Computed values

r2SCAN+U+rVV10 predicts that VTi2O6 in P42/mnm, No. 136 has a ΔE_f of -3.0 eV per atom.

r2SCAN+rVV10 gives PdK2S2 in Immm, No. 71 a volumetric mass density of 3.49 g/cm3, an energy relative to competing phases of -82 meV per atom and an E_coh of 3.57 eV per atom.

r2SCAN meta-GGA gives Ag4Na8Rb in I4/mmm, No. 139 a shear modulus of elasticity of 7 GPa and a Young's modulus of 18 GPa.

derived from HSE06, and from the study of self-trapping (r2SCAN, with the carrier's self-interaction removed), with any spin-orbit correction gives 3R-CuYO2 a calculated band gap (including any spin-orbit correction) minus the self-trapped hole level depth of 3.31 eV.

HSE06 hybrid DFT predicts that Na2GeS3 in P21/c, No. 14 has a ΔE_f of -0.9 eV per atom.

a learned potential, on slabs that it relaxed and DFT didn't gives ordered Ga0.2Al0.8Sb in Imm2, No. 44 a mean surface energy γ of the equilibrium morphology (slabs relaxed by ML force field, not by DFT) of 0.77 J/m², a fractional contribution of the dominant facet family to the Wulff surface area, using MLFF-relaxed rather than DFT-relaxed slabs of 62 %, a Wulff shape flatness (MLIP-relaxed slabs, no DFT relaxation) of 1.04, a Wulff shape elongation (MLIP-relaxed slabs, no DFT relaxation) of 1 and a Wulff shape sphericity (MLIP-relaxed slabs, no DFT relaxation) of 0.91.

r2SCAN+rVV10 gives PdU2C2 in I4/mmm, No. 139 a ΔE_f of -0.3 eV per atom.

r2SCAN+rVV10 gives HoCu4Al8 in I4/mmm (remark: 4f moments left out) a magnetic moment of 0.0 μB per atom.